HSE run on trigonal MnLiCs2H6 in P-3, no. 147 finished: calculated E_gap (HOMO-LUMO) = 2.812 eV, largest local spin magnetic moment μ_spin = 2.145 Bohr magnetons
r²SCAN run on tetragonal ordered Hg0.5Zn0.5Te in I-42d, no. 122, (110) slab, 8.9 Å thin film finished: E_vac − E_CBM = 3.83 eV